{"formula": "Ge(111):H (1 H per top Ge)", "case": "etch step (*Ge)SiHF2 + HF(g) + H2O(g) → *GeH + H2O(g) + SiHF3(g) (HF breaking the last Si-Ge back bond, with H2O as the proton's relay), simulation box with 1.25 nm² in-plane area", "xc": "HSE06-D3(BJ)//r²SCAN+rVV10 with a ωB97M-V cluster correction", "remark": "not checked against measurements; other bonds change too", "reaction energy ΔE_r (free reactants → free products) [eV]": -1.24, "ΔE (separated reactants → adsorbed products) [eV]": -1.63, "energy required to desorb both gaseous products [eV]": 0.39}
{"formula": "clean Si0.5Ge0.5(001)-(2×1) at the in-plane lattice constant of Si (−2.0% strain)", "case": "reaction N (adatom) + Si (top layer) → N (top layer) + Si (adatom) (an adatom's exchange into the top layer), slab model with a 2.36 nm² lateral cell", "xc": "rev-vdW-DF2//r²SCAN+rVV10", "remark": "not checked against measurements; a bare dimer is flat rather than buckled in some state; one random arrangement of the alloy", "energy of the products relative to the reactants [eV]": 0.41}